Computed values

PF₃ adsorbed on silanol-terminated α-cristobalite SiO₂(101), 4.9 single (non-geminal) silanols per nm², molecular adsorption, coverage 0.61 nm⁻²
functional: rev-vdW-DF2//r²SCAN+rVV10
remark: the same calculation in r2SCAN+rVV10 missed its lab check
adsorption energy (negative if bound): -0.25 eV

CF2 adsorbed on Si(100)-(2×1), with one H on each dimer atom, coverage 0.85 per nm², intact
functional: CCSD(T)-corrected RPA+rSE//r²SCAN+rVV10
remark: not checked against measurements; at best metastable, as a reacted form is lower in r2SCAN+rVV10
adsorption energy (negative if bound): -0.15 eV